BH2OC(CH3)(CHC(CH3)(O)) adsorbed on Rh(211) was studied in rev-vdW-DF2 (remark: this method missed its lab check on binding energies; some starts fell apart, so it may be short-lived), where its G_ads (harmonic), 10 Pa, 200 °C equals -1.29 eV, its G_ads (harmonic), 10 Pa, 300 °C equals -0.99 eV and its G_ads (harmonic), 10 Pa, 400 °C equals -0.69 eV.
Within r²SCAN+rVV10//rev-vdW-DF2, ZnF2 adsorbed on Mo(110) (remark: the same calculation in rev-vdW-DF2 missed its lab check on binding energies; an adsorbate has partly split; some starts fell apart, so it may be short-lived) is found to have a G_ads (harmonic), 10 Pa, 200 °C of -1.88 eV, a G_ads (harmonic), 10 Pa, 300 °C of -1.66 eV and a G_ads (harmonic), 10 Pa, 400 °C of -1.44 eV.
adsorbed CH3CH(CH3)CH2CH(CH3)CH3 on Ru(10-15) was studied in rev-vdW-DF2 (remark: this method missed its lab check on binding energies), where its G_ads (harmonic), 10 Pa, 200 °C equals 0.16 eV, its G_ads (harmonic), 10 Pa, 300 °C equals 0.42 eV and its G_ads (harmonic), 10 Pa, 400 °C equals 0.68 eV.
Within rev-vdW-DF2, MoI4 adsorbed on Si-terminated Mo3Si(110) (remark: this method missed its lab check on binding energies) is found to have a G_ads (harmonic), 10 Pa, 200 °C of -2.54 eV, a G_ads (harmonic), 10 Pa, 300 °C of -2.24 eV and a G_ads (harmonic), 10 Pa, 400 °C of -1.94 eV.
Within optB88-vdW//rev-vdW-DF2, SiHF3 adsorbed on Ni/Si-terminated NiSi(111) (remark: the same calculation in rev-vdW-DF2 missed its lab check on binding energies) is found to have a G_ads (harmonic), 10 Pa, 200 °C of 0.78 eV, a G_ads (harmonic), 10 Pa, 300 °C of 1.00 eV and a G_ads (harmonic), 10 Pa, 400 °C of 1.21 eV.
atomic F adsorbed on Si-terminated MnP-type RhSi(011) (axes b < a < c) was studied in RPBE//rev-vdW-DF2 (remark: the same calculation in rev-vdW-DF2 missed its lab check on binding energies), where its G_ads (harmonic), 10 Pa, 200 °C equals -4.07 eV, its G_ads (harmonic), 10 Pa, 300 °C equals -3.86 eV and its G_ads (harmonic), 10 Pa, 400 °C equals -3.65 eV.
adsorbed SiI3CH2CHCH2 on the Si-terminated (011) facet of IrSi (axes chosen so that b < a < c) was studied in rev-vdW-DF2 (remark: this method missed its lab check on binding energies), where its G_ads (harmonic), 10 Pa, 200 °C equals 0.01 eV, its G_ads (harmonic), 10 Pa, 300 °C equals 0.34 eV and its G_ads (harmonic), 10 Pa, 400 °C equals 0.67 eV.
Al(CH3)3* on Al/Co-terminated CoAl(110) was studied in rev-vdW-DF2 (remark: this method missed its lab check on binding energies; some starts fell apart, so it may be short-lived), where its G_ads (harmonic), 10 Pa, 200 °C equals 0.11 eV, its G_ads (harmonic), 10 Pa, 300 °C equals 0.40 eV and its G_ads (harmonic), 10 Pa, 400 °C equals 0.69 eV.